DFT-LDA predicts that AgCu2Al (space group No. 99) has a mean density of states in a window of roughly ±0.4 eV centred on E_F of 0.262 states/eV per atom.
mBEEF predicts that a neutral Li-on-Al antisite in Li2PtAl (space group F-43m) (64-atom cell) (remark: doubtful) has a mean density of states in a window of roughly ±0.4 eV centred on E_F of 0.335 states/eV per atom.
HSE06 hybrid DFT gives a neutral missing Hf atom in HfZr2TaN4 (space group No. 156) (32-atom cell) a mean density of states in a window of roughly ±0.4 eV centred on E_F of 0.175 states/eV per atom.
DFT-LDA gives a neutral missing Hf atom in VHfNbC3 (space group No. 156) (24-atom cell) a mean density of states in a window of roughly ±0.4 eV centred on E_F of 0.370 states/eV per atom.
mBEEF gives Sb8Te3 (space group No. 166) a mean density of states in a window of roughly ±0.4 eV centred on E_F of 0.191 states/eV per atom.
HSE06 hybrid DFT predicts that a Co-for-Ru substitution (site 5 of 7) in Ru7Rh2Ni (space group No. 156) (3.57% Co) has a mean density of states in a window of roughly ±0.4 eV centred on E_F of 0.744 states/eV per atom.
DFT (PBEsol) gives Ta7GeCo4 (space group No. 74) (far pair) (remark: doubtful: the average over energy may be far from the value at the Fermi level itself, and can even change the other way) a mean density of states in a window of roughly ±0.4 eV centred on E_F of 0.903 states/eV per atom.
optB88-vdW gives α-W a mean density of states in a window of roughly ±0.4 eV centred on E_F of 0.552 states/eV per atom.
HSE06 hybrid DFT predicts that Ta substituting for Y (20-fold site) in YCuAl2 (space group C2/m) (1 in 9) has a mean density of states in a window of roughly ±0.4 eV centred on E_F of 0.386 states/eV per atom.
BEEF-vdW gives Rh2In9 (space group No. 14) a mean density of states in a window of roughly ±0.4 eV centred on E_F of 0.330 states/eV per atom.
DFT (PBEsol) predicts that Cl substituting for Te (3-fold site) in Fe3Te4 (space group R-3) (1 in 16) has a mean density of states in a window of roughly ±0.4 eV centred on E_F of 0.739 states/eV per atom, a near-E_F spin polarization of 23.97 %, a total magnetic moment per cell of 17.57 μB and a largest atomic spin magnetic moment of 1.928 μB.
r2SCAN meta-GGA gives a Pd-for-Co substitution in MgY2CoC (space group No. 123) (25% Pd) a mean density of states in a window of roughly ±0.4 eV centred on E_F of 0.598 states/eV per atom.
HSE06 hybrid DFT predicts that a neutral missing As atom in YbZn2As2 (space group No. 164) (30-atom cell) (remark: doubtful) has a mean density of states in a window of roughly ±0.4 eV centred on E_F of 0.203 states/eV per atom.
DFT (PBEsol) predicts that SrNiSn2Pb (space group Imm2) has a mean density of states in a window of roughly ±0.4 eV centred on E_F of 0.375 states/eV per atom and an excess enthalpy over a mechanical mixture of I4mm SrNiPb3 and I4mm SrNiSn3 of 9.929 meV atom⁻¹.
r2SCAN+rVV10 gives neutral Zn on the Y site (8-fold site) in Y4FeZn3 (space group No. 123) (32-atom cell) (remark: doubtful: this method may have relaxed the cell to another structure than the given one) a mean density of states in a window of roughly ±0.4 eV centred on E_F of 0.667 states/eV per atom, a near-E_F spin polarization of -7.76 %, a total magnetic moment per cell of 9.678 μB and a largest atomic spin magnetic moment of 3.124 μB.
DFT (PBEsol) gives Ca3Pt2In3 (space group No. 157) a mean density of states in a window of roughly ±0.4 eV centred on E_F of 0.544 states/eV per atom.
DFT (PBEsol) gives a neutral missing Nb atom (14-fold site) in Ta4Nb3V (space group No. 123) (32-atom cell) a mean density of states in a window of roughly ±0.4 eV centred on E_F of 1.359 states/eV per atom.
BEEF-vdW predicts that a Nb-for-Ti substitution in hexagonal TiB2 (12.5% Nb) has a mean density of states in a window of roughly ±0.4 eV centred on E_F of 0.181 states/eV per atom.
OFR2 gives Bi substituting for As in Co3AsO8 (space group R-3m) (1 in 4) a mean density of states in a window of roughly ±0.4 eV centred on E_F of 0.654 states/eV per atom, a near-E_F spin polarization of -57.80 %, a total magnetic moment per cell of 8 μB and a largest atomic spin magnetic moment of 0.478 μB.
r2SCAN meta-GGA gives a Mo-for-Cr substitution in CrPd2Au (space group No. 123) (1 in 8) a mean density of states in a window of roughly ±0.4 eV centred on E_F of 0.742 states/eV per atom, a near-E_F spin polarization of 65.44 %, a total magnetic moment per cell of 26.87 μB and a largest atomic spin magnetic moment of 3.740 μB.
r2SCAN meta-GGA predicts that an In-for-Pb substitution (site 2 of 2) in Pb6Se5 (space group No. 12) (1 in 18) (remark: doubtful: the cells may differ in a second way, such as a distortion that only some of them made, so their differences needn't come from the stated change) has a mean density of states in a window of roughly ±0.4 eV centred on E_F of 0.187 states/eV per atom.
WC gives a Ni-for-Au substitution in delta-AuSn (space group No. 194) (1 in 16) (remark: doubtful) a mean density of states in a window of roughly ±0.4 eV centred on E_F of 0.336 states/eV per atom.
r2SCAN meta-GGA gives an I-for-Te substitution in Sc2TeSe (space group No. 160) (1 in 7) a mean density of states in a window of roughly ±0.4 eV centred on E_F of 0.570 states/eV per atom.
r2SCAN+SOC predicts that a Mg-for-Mo substitution in A15 Mo3Sn (space group No. 223) (1 in 24) has a mean density of states in a window of roughly ±0.4 eV centred on E_F of 0.540 states/eV per atom.
DFT (PBEsol) gives CaRhGe3 (space group I4mm) a mean density of states in a window of roughly ±0.4 eV centred on E_F of 0.368 states/eV per atom.
r2SCAN+SOC predicts that a neutral missing Cu atom (11-fold site) in AgCu5P (space group No. 123) (28-atom cell) has a mean density of states in a window of roughly ±0.4 eV centred on E_F of 0.330 states/eV per atom.
mTASK predicts that a Mg-for-Co substitution in CoNiSi (space group No. 62) (1 in 8) has a mean density of states in a window of roughly ±0.4 eV centred on E_F of 0.580 states/eV per atom.
DFT-LDA gives Na substituting for Pd in PdAl (space group P213) (1 in 16) a mean density of states in a window of roughly ±0.4 eV centred on E_F of 0.250 states/eV per atom.
HSE06 hybrid DFT predicts that the neutral H interstitial in Sc6RuP2 (space group No. 157) (27-atom cell) has a mean density of states in a window of roughly ±0.4 eV centred on E_F of 0.615 states/eV per atom.
r2SCAN meta-GGA predicts that a neutral missing Sr atom (site 5 of 7) in BaSr15 (space group No. 123) (32-atom cell) has a mean density of states in a window of roughly ±0.4 eV centred on E_F of 1.290 states/eV per atom.
DFT (PBEsol) gives AgPd5Cd2 (space group No. 139) a mean density of states in a window of roughly ±0.4 eV centred on E_F of 0.633 states/eV per atom.
HSE06+D3(BJ) gives WTiMo2S8 (space group No. 44) a mean density of states in a window of roughly ±0.4 eV centred on E_F of 0.170 states/eV per atom.